HfTi2C (Cmmm, orthorhombic), neutral missing Ti atom, periodic cell with 36 atoms by r2SCAN → mean outward shift of the defect site's first shell of neighbours 0.075 Å, largest shift of a host atom 0.167 Å
PdAu2Al6 (C2/m, monoclinic), neutral missing Al atom (next to 6 Al, 2 Au and 2 Pd), periodic cell with 45 atoms by r2SCAN → mean outward shift of the defect site's first shell of neighbours -0.005 Å, largest shift of a host atom 0.059 Å
Sr3Ir4Sn4 (I-42m), neutral Ir-on-Sn antisite, 33-atom cell by r2SCAN → mean outward shift of the defect site's first shell of neighbours -0.094 Å, largest shift of a host atom 0.207 Å
Zr2Ir3PtSi4 (P-4m2, tetragonal), neutral Pt-on-Ir antisite defect (5-fold site), periodic cell with 30 atoms by r2SCAN → mean outward shift of the defect site's first shell of neighbours 0.019 Å, largest shift of a host atom 0.050 Å
Sn3Ge7Si2 (P3m1, trigonal), neutral Ge-on-Sn antisite defect (next to 1 Ge and 3 Sn), periodic cell with 36 atoms by r2SCAN → mean outward shift of the defect site's first shell of neighbours -0.144 Å, largest shift of a host atom 0.166 Å
TaNbRu4Co2 (P4/mmm), neutral Ru vacancy, 32-atom cell by r2SCAN → mean outward shift of the defect site's first shell of neighbours -0.011 Å, largest shift of a host atom 0.072 Å
V13Mo3 (Amm2, orthorhombic), neutral missing Mo atom (next to 3 Mo and 11 V), periodic cell with 32 atoms by r2SCAN → mean outward shift of the defect site's first shell of neighbours -0.046 Å, largest shift of a host atom 0.141 Å
Cd3Zn4S4Se3 (R3m), neutral Zn-on-Cd antisite (site 2 of 3), 42-atom cell by HSE06 → mean outward shift of the defect site's first shell of neighbours -0.151 Å, largest shift of a host atom 0.204 Å
Hf5CN4 (I4/mmm, tetragonal), neutral missing N atom (site 1 of 2), periodic cell with 50 atoms by r2SCAN → mean outward shift of the defect site's first shell of neighbours 0.036 Å, largest shift of a host atom 0.062 Å
SrAg3Ga9 (P-1, triclinic), neutral missing Ga atom (site 5 of 5), periodic cell with 26 atoms by r2SCAN → mean outward shift of the defect site's first shell of neighbours -0.077 Å, largest shift of a host atom 0.350 Å
ordered Ga0.8Al0.2As0.4Sb0.6 (Cm, monoclinic), neutral missing Ga atom (next to 2 As and 2 Sb), periodic cell with 30 atoms by r2SCAN → mean outward shift of the defect site's first shell of neighbours -0.231 Å, largest shift of a host atom 0.332 Å
YNb2Al4 (I4/mmm, tetragonal), neutral Y-on-Al antisite defect, periodic cell with 28 atoms by r2SCAN → mean outward shift of the defect site's first shell of neighbours 0.091 Å, largest shift of a host atom 0.260 Å
Sc5Rh4Sn (P4/mmm, tetragonal), neutral Sn-on-Rh antisite defect (site 2 of 2), periodic cell with 40 atoms by r2SCAN → mean outward shift of the defect site's first shell of neighbours 0.113 Å, largest shift of a host atom 0.141 Å
Pd4AuIn3 (P4/mmm), neutral In vacancy (site 3 of 3), 32-atom cell by r2SCAN → mean outward shift of the defect site's first shell of neighbours 0.038 Å, largest shift of a host atom 0.111 Å
ordered In0.25Al0.75BAs2 (Cm, monoclinic), neutral missing As atom (site 1 of 8), periodic cell with 48 atoms by r2SCAN → mean outward shift of the defect site's first shell of neighbours -0.431 Å, largest shift of a host atom 0.619 Å
Ga7P2As2Sb3 (Cm, monoclinic), neutral Ga-on-Sb antisite defect (site 2 of 3), periodic cell with 28 atoms by r2SCAN → mean outward shift of the defect site's first shell of neighbours -0.144 Å, largest shift of a host atom 0.186 Å